Calculated properties

When CrW2CN2 [C2] (at 5 GPa) is calculated with PET-OMat-S (machine-learned potential) (remark: without LO-TO splitting), the highest phonon wavenumber at q = 0 (without LO–TO splitting) is 726 cm^-1.